Simulation summary

When As on Si's site next to Pt on Si's site in diamond cubic Si [Fd-3m] (charge -1, spin 1, about C3v symmetry, nucleus: Si with 1 Pt at 2.31 Å and 3 Si at 2.33 to 2.36 Å, 2.31 Å from the atom with the most spin, mean of 3 alike) is calculated with r2SCAN on HSE06 geometries (remark: the ground state is unsure; sensitive to the k-mesh; rough, as it's sensitive to the k-mesh; the isotropic part lacks core polarization), the ²⁹Si isotropic hyperfine coupling constant is -52.9 MHz and the ²⁹Si anisotropic hyperfine parameter b (with A∥ = a + 2b) is -9.49 MHz.